Simulation summary

Li₂₁Nb₃Ir₂Te₄ (P4/nmm, tetragonal), spin polarization neglected | DFT (r2SCAN) | energy of formation: -0.53 eV/atom
indium oxide iodide (InOI) (Pmmn, orthorhombic) | HSE06+D3 | energy of formation: -1.17 eV/atom
MgGeO3 (Pbca) | DFT (r2SCAN) | energy of formation: -2.35 eV/atom; vs measured: MgGeO3 (phase not stated): formation enthalpy -1208.3 kJ/mol (298 K)
TiMo₂Sn (P4₂/mmc, tetragonal) | DFT (r2SCAN) | energy of formation: -0.15 eV/atom
Ti2Se2S (R-3m) | DFT (r2SCAN) | energy of formation: -1.39 eV/atom
Pd₃Tl₂Se₂ (R3̄m, rhombohedral) | r2SCAN+rVV10 | energy of formation: -0.40 eV/atom
K2Na3Au5H15 (Fmmm) | DFT (r2SCAN) | energy of formation: -0.18 eV/atom
LiBaLuS₃ (Cmcm, orthorhombic) | HSE06+D3 | energy of formation: -2.27 eV/atom
LaNi₂Ge₂ (I4/mmm, tetragonal) | r2SCAN+rVV10 | energy of formation: -0.72 eV/atom
W₄ReP₅ (P6̄m2, hexagonal) | DFT (r2SCAN) | energy of formation: -0.36 eV/atom
MoO3-II (P21/m) | r2SCAN+D4 | energy of formation: -2.07 eV/atom; vs measured: MoO3 (orthorhombic MoO3 type, Pnma): formation enthalpy -180.3 kcal/mol (298 K)
CaIr₃BeB (P6̄m2, hexagonal) | DFT (r2SCAN) | energy of formation: -0.58 eV/atom